First-principles data

Crystal  Space group  System  Method  Remark  Result
α-cobalt  -  Hf_Co  DFT (PBEsol)  -  site-projected magnetic moment at the solute, μ_solute -0.3 μ_B; ΔM_tot (defective minus pristine cell) -4.8 μ_B
the gas-phase ligand exchange TaI5 + SiH3N(CH3)2 → Ta(N(CH3)2)I4 + SiH3I  -  -  transition-state theory with Eckart tunneling on ωB97M-V//ωB97X-D3(BJ)  not checked against measurements  log10 of the per-collision reaction probability at 100 °C in the high-pressure limit -12.1; log10 of the per-collision reaction probability at 200 °C in the high-pressure limit -11.1; log10 of the per-collision reaction probability at 300 °C in the high-pressure limit -10.4; log10 of the per-collision reaction probability at 400 °C in the high-pressure limit -9.9
bixbyite indium oxide  -  vanadium-for-In substitution, on the In site with 6 O neighbours at a mean 2.19 Å, net spin 0 μB at charge +2 and 1 μB at charge +1  HSE06 hybrid DFT  such values missed their lab check  E_rel (q = +2, from the q = +1 geometry) 1.00 eV; Huang–Rhys factor in charge state +2, starting from the geometry of charge state +1 25; ħω_eff, charge state q = +2, along the +2/+1 configuration coordinate 36 meV; E_rel (q = +1, from the q = +2 geometry) 1.16 eV; Huang–Rhys factor in charge state +1, starting from the geometry of charge state +2 31; ħω_eff, charge state q = +1, along the +2/+1 configuration coordinate 34 meV
product adduct in the gas-phase ligand-exchange reaction of MoO2Cl2 with SiH(CH3)3 to give MoH(O)2Cl and SiCl(CH3)3  -  singlet  ωB97X-D3(BJ)  -  ΔS(298 K, 1 bar) relative to separated reactants -152.4 J/(mol K); sum of Hirshfeld charges on the atoms of the first reactant -0.12 e
a (110) superlattice of rock-salt MgO and BeO  -  5 and 1 cation planes in turn, stress-free, space group Pm, pseudocubic axes a ≤ b  DFT-LDA  the same calculation in PBEsol on the r2SCAN+rVV10 structure missed its lab check  high-frequency dielectric constant along a 3.11; bb component of the electronic dielectric tensor 3.11; c-axis electronic dielectric constant 3.12
isolated Si⁰–In⁰ atom pair  -  lowest electronic state found  scalar-relativistic r2SCAN  -  energy gap between the two lowest electronic configurations found at 1.1 Å 0.70 eV; energy gap between the two lowest electronic configurations found at 1.2 Å 0.97 eV; energy gap between the two lowest electronic configurations found at 1.8 Å 0.58 eV; energy gap between the two lowest electronic configurations found at 2 Å 0.09 eV; energy gap between the two lowest electronic configurations found at 2.2 Å 0.59 eV
wurtzite CdS  P63mc  C on Cd's site  DD-RSH-CAM  a further charge may be stable  maximum stable charge state 2 e; lowest stable defect charge state 0.00 e
Cl on O's site in amorphous Ga-Zn oxide (Ga:Zn = 1:1)  -  at an O site originally bonded to Ga at 1.79 Å, Zn at 1.90 Å, Zn at 1.95 Å, Fermi level at the conduction band minimum, against ½Cl2 and ½O2  HSE06 (relaxed in HSE06)  a learned potential made the glass; not checked against measurements; one site in one model; the ion has left its site, so it's more like an interstitial near a neutral vacancy  E_f (q = -1) 1.66 eV
wurtzite zinc oxide  -  Sn_Zn, charge +1, spin 1/2, about C3v symmetry, nucleus: O with 4 Zn at 1.95 to 1.97 Å, 4.99 Å from the atom with the most spin, mean of 3 alike  HSE06 hybrid DFT  probably depends on the cell's size  a_iso(¹⁷O) -12.2 MHz; axial component of the ¹⁷O hyperfine tensor, (A∥ − A_iso)/2 -0.54 MHz; ¹⁷O quadrupole coupling constant -0.20 MHz; asymmetry of the EFG tensor 0.20; ∫(ρ↑ − ρ↓) dV over the atom's Voronoi cell 0.006 electrons; atomic s spin population ρ_s (PAW sphere) 0.001 electrons
Au  Fm-3m  Nb on Au's site at the 1/2⟨110⟩ 60° dislocation, Burgers vector 1/2⟨110⟩, line along ⟨110⟩, glide plane (111), one defect per 8.7 Å of line  DFT (PBEsol)  -  shortest interatomic distance to Nb at the core 2.76 Å; q_Löwdin(Nb) at the dislocation core -0.12 e; distance r from the core center, most stable site 0.6 Å; percentage excess in Voronoi volume at its preferred site in the pristine core -0.9 %
bare Ir(111) surface  -  ordered monolayer of the thiol C18H38S (R-SH → RS* + ½ H2, R = octadecyl), 3.93 molecules per nm², 1 per cell  r2SCAN+rVV10 on rev-vdW-DF2 geometries  not checked against measurements; a thicker slab probably binds a little more strongly  energy change per molecule on reaction of the gas with the uncoated surface (negative if energy is released) -3.43 eV
monoclinic (P21/c) ZrO2 with La on 6.25% and Ce on 3.12% of cation sites and compensating vacancies on 1.56% of O sites  -  stress-free, one quasi-random Zr29La2CeO63 cell  r2SCAN+rVV10  not checked against measurements  energy difference from the polar Pca2_1 phase, E − E(Pca2_1) -7.6 meV per formula unit